Compound; Symmetry; Theory; Result
CsRhMo2Te6; P-1; a learned potential, which relaxed it where DFT didn't; "volume, as a learned potential alone relaxes it 33.09 Å³ per atom; formation energy, as a learned potential alone relaxes it -0.469 eV per atom; energy above rivals, as a learned potential alone relaxes it 52 meV per atom"
CrWSi4N8; P-6m2; r2SCAN+rVV10; "largest atomic moment 1.05 μB; magnetisation 0.00 T; lead of parallel spins over the best other order -71 meV per magnetic atom"
UReC2; Pnma, orthorhombic; r²SCAN; "largest atomic moment 0.94 μB; magnetisation 0.27 T; size of the spin polarisation at Fermi level 70 %; lead of parallel spins over the best other order 9 meV per magnetic atom"
RbScHf2O6; P3m1, trigonal; r2SCAN+rVV10; magnetic moment 0.0 μB/atom
N2S6O4; P1, triclinic; r2SCAN+D4; magnetic moment 0.0 μB/atom
GdMgPt2; Fm-3m, cubic; r²SCAN; "largest atomic moment 7.04 μB; magnetisation 1.10 T; size of the spin polarisation at Fermi level 15 %; lead of parallel spins over the best other order 3 meV per magnetic atom"
RbFeSe2; C2/c, monoclinic; r2SCAN+rVV10; volume 29 Å³/atom
Re2Co2BeSi; Cmcm, orthorhombic; r²SCAN; "density 13.23 g/cm³; cohesive energy 5.80 eV/atom; states at Fermi level 0.549 per eV per atom"
CeAcF6; P21/m; r2SCAN+rVV10; volume 14 Å³/atom
Mn2Fe3F15; C2, monoclinic; r2SCAN+U; volume 13 Å³/atom
Cs6KO2Br; P-6m2, hexagonal; r²SCAN; "density 3.13 g/cm³; energy above competing phases 96 meV/atom; cohesive energy 2.22 eV/atom"
Rb2HgPdCl6; I4/mmm, tetragonal; HSEsol; magnetic moment 0.0 μB/atom
Mg2NCl; R-3m; HSE; magnetic moment 0.0 μB/atom
CuMn7O12; P1; r²SCAN; volume 10 Å³/atom
Ni2Al2O5; C2/m; r2SCAN+U; "largest atomic moment 1.65 μB; magnetisation 0.00 T; lead of parallel spins over the best other order -76 meV per magnetic atom"
CsK(OH)2·4H2O; P4mm, tetragonal; r2SCAN+rVV10; volume 10 Å³/atom